Simulation summary

Au3KRb2Sb2 [R-3m]
functional: r2SCAN
electron band mass: 0.36 m_0

BaSiS3 [C2/m], fixed BaSiSe3 cell
functional: HSE06
electron band mass: 0.70 m_0

CH8N4O4Se [P-1]
functional: optB88-vdW
electron band mass: 1.00 m_0

CsPo [Pbam], +2% biaxial strain in the (001) plane
functional: optB88-vdW
electron band mass: 0.68 m_0